anatase TiO2 with 1 La for Ti and 1 interstitial Li in 16 formula units, lowest arrangement found, stress-free, space group P1, the ideal anatase cell's axes a ≤ b, single domain at 0 K and fixed strain; PBEsol (remark: the same calculation in r2SCAN+rVV10 missed its lab check; the cell is polar, so this may be a frozen ferroelectric's response); permittivity between fields of ±1 MV/cm (along b): 55.2; polarization induced by 1 MV/cm (along b, in the stiffer sense): 4.76 μC/cm²; energy density stored at 1 MV/cm (along b, in the stiffer sense): 2.37 J/cm³; polarization induced by 1 MV/cm (along b, in the softer sense): 4.83 μC/cm²; energy density stored at 1 MV/cm (along b, in the softer sense): 2.40 J/cm³
rock-salt MgO:Sc,Li with 1 Sc_Mg and 1 Li_Mg in 16 formula units, lowest-energy configuration found, zero stress, SG I4/mmm, pseudocubic a ≤ b ≤ c, single-domain, 0 K, strain held fixed; r2SCAN+rVV10 with PBEsol's Born charges and ε∞ (remark: not checked against measurements; r2SCAN+rVV10 misses the rise in permittivity seen in real (Be,Mg)O films); permittivity between fields of ±1 MV/cm (along c): 10.7; polarization induced by 1 MV/cm (along c): 0.86 μC/cm²; energy density stored at 1 MV/cm (along c): 0.43 J/cm³
RP Ca₄Ti₃O₁₀, single-domain P21/c phase at 0 K, (001) thin film with 0% in-plane biaxial strain, axes as in the undistorted RP cell, a ≤ b, strain held fixed; r2SCAN+rVV10 with PBEsol's Born charges and ε∞ (remark: this method missed its lab check; the Ruddlesden-Popper cell can't hold tilts that may lower it); permittivity between fields of ±1 MV/cm (normal to the film): 34.0; polarization induced by 1 MV/cm (normal to the film): 2.92 μC/cm²; energy density stored at 1 MV/cm (normal to the film): 1.46 J/cm³
anatase TiO2 with 2 Y for Ti and 1 Mo for Ti in 16 formula units, lowest arrangement found, stress-free, space group P1, the ideal anatase cell's axes a ≤ b, single domain at 0 K and fixed strain; r2SCAN+rVV10 with PBEsol's Born charges and ε∞ (remark: this method missed its lab check; the cell is polar, so this may be a frozen ferroelectric's response); permittivity between fields of ±1 MV/cm (along b): 47.0; polarization induced by 1 MV/cm (along b, in the stiffer sense): 3.97 μC/cm²; energy density stored at 1 MV/cm (along b, in the stiffer sense): 1.97 J/cm³; polarization induced by 1 MV/cm (along b, in the softer sense): 4.18 μC/cm²; energy density stored at 1 MV/cm (along b, in the softer sense): 2.12 J/cm³
(Bi, Na) co-doped BaTiO₃ perovskite (1 Bi and 1 Na on Ba sites per 8 f.u.), lowest-energy configuration found, zero stress, SG P4mm, pseudocubic a ≤ b ≤ c, single-domain, 0 K, strain held fixed; LDA (remark: the same calculation in r2SCAN+rVV10 missed its lab check; functionals give different space groups; the cell is polar, so this may be a frozen ferroelectric's response); permittivity between fields of ±1 MV/cm (along b): 149; polarization induced by 1 MV/cm (along b): 13.13 μC/cm²; energy density stored at 1 MV/cm (along b): 4.82 J/cm³
perovskite BaZrO₃ with 1 Zr replaced by Nb and 1 O by N in a supercell of 8 formula units, lowest-energy config. found, stress = 0, SG P4, pseudocubic a ≤ b ≤ c, single domain, 0 K, const. strain; PBEsol (remark: not checked against measurements); permittivity between fields of ±1 MV/cm (along b): 67.6; polarization induced by 1 MV/cm (along b): 5.89 μC/cm²; energy density stored at 1 MV/cm (along b): 2.92 J/cm³
rocksalt-structured MgO/ZnO superlattice with (110) interfaces, layering 1/1 (cation planes), stress-free, SG P4/mmm, pseudocubic frame with a ≤ b, single-domain, 0 K, clamped lattice; PBEsol (remark: not checked against measurements; r2SCAN+rVV10 misses the rise in permittivity seen in real (Be,Mg)O films); permittivity between fields of ±1 MV/cm (normal to the layers): 16.6; polarization induced by 1 MV/cm (normal to the layers): 1.38 μC/cm²; energy density stored at 1 MV/cm (normal to the layers): 0.69 J/cm³
perovskite-type SrTiO₃/SrHfO₃ superlattice with (001) interfaces, 2 and 2 cation planes in turn, stress-free, space group Pmc21, pseudocubic axes a ≤ b, single domain at 0 K and fixed strain; PBEsol (remark: the same calculation in r2SCAN+rVV10 missed its lab check; the cell is polar, so this may be a frozen ferroelectric's response; omits the quantum motion that keeps real SrTiO3 non-polar); permittivity between fields of ±1 MV/cm (normal to the layers): 47.1; polarization induced by 1 MV/cm (normal to the layers): 4.09 μC/cm²; energy density stored at 1 MV/cm (normal to the layers): 2.03 J/cm³
(Mg, Sb) co-doped rutile TiO₂ with 2 Mg and 4 Sb on Ti sites in 12 formula units, lowest arrangement found, stress-free, space group Pmmn, the ideal rutile cell's axes a ≤ b, single domain at 0 K and fixed strain; r2SCAN+rVV10 with PBEsol's Born charges and ε∞ (remark: this method missed its lab check; undoped rutile TiO2 comes out much too soft); permittivity between fields of ±1 MV/cm (along b): 32.8; polarization induced by 1 MV/cm (along b): 2.82 μC/cm²; energy density stored at 1 MV/cm (along b): 1.41 J/cm³
perovskite CaTiO₃ with 1 Sc substituting for Ti and 1 H interstitial per 8 formula units, lowest-energy config. found, stress = 0, SG P1, pseudocubic a ≤ b ≤ c, single domain, 0 K, const. strain; PBEsol (remark: the same calculation in r2SCAN+rVV10 missed its lab check; the cell is polar, so this may be a frozen ferroelectric's response; r2SCAN+rVV10 overestimates undoped CaTiO3's permittivity); permittivity between fields of ±1 MV/cm (along b): 108; polarization induced by 1 MV/cm (along b, in the stiffer sense): 9.28 μC/cm²; energy density stored at 1 MV/cm (along b, in the stiffer sense): 3.65 J/cm³; polarization induced by 1 MV/cm (along b, in the softer sense): 9.70 μC/cm²; energy density stored at 1 MV/cm (along b, in the softer sense): 3.81 J/cm³
perovskite PbTiO₃ with 1 Ti replaced by Zr in a supercell of 8 formula units, single-domain P4mm phase at 0 K, strain fixed at the stress-free geometry, pseudocubic a ≤ b ≤ c; PBEsol (remark: the same calculation in r2SCAN+rVV10 missed its lab check; functionals give different forms of the perovskite cell; the cell is polar, so this may be a frozen ferroelectric's response); permittivity between fields of ±1 MV/cm (along b): 114; polarization induced by 1 MV/cm (along b): 10.01 μC/cm²; energy density stored at 1 MV/cm (along b): 4.95 J/cm³
perovskite BaTiO₃ with 2 Ba replaced by Na and 2 Ti by Ta in a supercell of 8 formula units, one quasi-random cell, stress-free, space group Cm, pseudocubic axes a ≤ b ≤ c, single domain at 0 K and fixed strain; PBEsol (remark: the same calculation in r2SCAN+rVV10 missed its lab check; seems to include a switch that may be irreversible; the cell is polar, so this may be a frozen ferroelectric's response); permittivity between fields of ±1 MV/cm (along b): 204; polarization induced by 1 MV/cm (along b, in the stiffer sense): 6.29 μC/cm²; energy density stored at 1 MV/cm (along b, in the stiffer sense): 2.97 J/cm³; polarization induced by 1 MV/cm (along b, in the softer sense): 29.74 μC/cm²; energy density stored at 1 MV/cm (along b, in the softer sense): 6.91 J/cm³